First-principles data

Ba2MgGa2P4 (C2/m), T = 300 K by r2SCAN => cubic-to-harmonic force ratio in percent at classical thermal displacements 20, percent of heat-carrying phonon scattering due to four-phonon processes 21, percentage contribution of tunneling to thermal conductivity 10